TDMAT on clean Ta(110), molecularly adsorbed at 0.81 per nm²; vdW-DF2; min. d(N–Ta), adsorbate N to surface Ta 2.29 Å